DFT results

At the HSE06 level, an O vacancy near the interface of SiO2 on the ±c polar faces of 4H-SiC (5.0 Å into the amorphous SiO2 from interface 1, the Si face, (0001), of 4H-SiC against SiO2, at a site bonded to 2 Si) (remark: one site in one model; one charge is only metastable; this method missed its lab check; includes rebonding) shows a fixed-geometry +1 → 0 level above the valence-band edge of 4H-SiC of 1.76 eV, a reorganization energy in the final charge state, q = +1 → 0 of 2.39 eV and a ΔQ = (Σ mi ΔR_i²)^½ between charge states +1 and 0 of 4.2 amu^½ Å.